{"formula": "Al2Ga2N2AsSb", "sg": "Pmm2", "xc": "PET-MAD-S 1.6 (machine-learned potential)", "remark": "doubtful: the cell and its end members may not have kept one structure", "enthalpy of mixing ΔH_mix from the Pmm2 end members Al4N2AsSb and Ga4N2AsSb [meV per atom]": -44.87}